With GAM, we obtain for Al2 Cu1 Na1 O4 (#166) (m/n superlattice, m = 2, n = 2) a median energy of the optical transitions of 8.947 eV. Calculations on AgNbO3 (P4mm) with PBEsol yield a median energy of the optical transitions of 5.278 eV. Calculations on Al1 Cl6 Na1 Rb2 (#225) with G0W0+BSE yield a median energy of the optical transitions of 11.22 eV. With CAM-B3LYP, we obtain for ScCuO2 (C2/m) a median energy of the optical transitions of 11.41 eV. Calculations on Ag1 Ga2 Na1 O4 (#166) (m/n superlattice, m = 1, n = 1) with WC yield a median energy of the optical transitions of 5.342 eV. With r²SCAN, we obtain for Cl1 Se1 Y1 (#216) a median energy of the optical transitions of 5.967 eV. With LAK, we obtain for Ge6 O8 Si1 (#216) a median energy of the optical transitions of 6.882 eV. With PBEsol, we obtain for Ag1 F2 Na1 (#194) a median energy of the optical transitions of 8.315 eV. Calculations on NaGaO2 (R-3m) with rMGGAC yield a median energy of the optical transitions of 8.767 eV. With r²SCAN, we obtain for 3R delafossite YCuO$_2$ a median energy of the optical transitions of 6.799 eV. With r2SCAN+D3(BJ), we obtain for Hg1 Na2 Te2 (#139) a median energy of the optical transitions of 4.610 eV. With r²SCAN, we obtain for I1 Na1 O3 (#31) a median energy of the optical transitions of 6.988 eV. With HSE06+BSE, we obtain for Cl2 Cs1 F2 In1 (#123) a median energy of the optical transitions of 9.156 eV. Calculations on 1T-SnSe$_2$ with PBEsol+D3(BJ) yield a median energy of the optical transitions of 2.884 eV. Calculations on MgZn3O4 (I4/mmm) with PBEsol yield a median energy of the optical transitions of 7.730 eV. With PBEsol, we obtain for CaHfIrAl (F-43m) a median energy of the optical transitions of 2.500 eV, a Poisson's ratio (Hill average) of 0.309, a longitudinal speed of sound in a polycrystal of 4.509 km/s, a transverse speed of sound in a polycrystal of 2.371 km/s and an elastic Debye temperature of 304.0 K. With rMGGAC, we obtain for α-AgGaO$_2$ (#166) a median energy of the optical transitions of 5.662 eV. With r²SCAN, we obtain for Ca1 F4 Hg1 (#123) a median energy of the optical transitions of 11.60 eV. With r2SCAN+D3(BJ), we obtain for Ca2 Li1 N1 S1 (#123) a median energy of the optical transitions of 5.878 eV. Calculations on Bi1 Cd1 I1 O2 (#107) with r²SCAN yield a median energy of the optical transitions of 5.725 eV. With GW (G₀W₀@HSE06), we obtain for Al1 Mg2 Nb1 O6 (#225) a median energy of the optical transitions of 9.880 eV.